Simulation summary

crystal; case; theory; remark; Ru 3d5/2 binding energy (referenced to the Fermi level, calibrated to one measured line) [eV]; Ru 3d5/2 core-level shift with respect to the substrate line [eV]
(2×2)-O_hcp/Ru(0001) at θ_O = 0.25; "surface Ru atom (bonded to O and 9 Ru, and to B of the adsorbate; 1.1 Å below the adsorbate-free surface's top heavy atom) beside intact adsorbed BH3, surface concentration Γ = 0.99 nm⁻²"; RPBE ΔSCF on r2SCAN+rVV10 geometries; "its lab check passed, but had no case like this; at best metastable, as a reacted form is lower"; 279.95; -0.05